First-principles data

In the lab, TiS2 (P-3m1) shows a formation enthalpy of -407.1 kJ/mol (hexagonal, 298 K). According to PBE+D3(BJ), TiS2 (P-3m1) has a heat of formation of -1.41 eV/atom.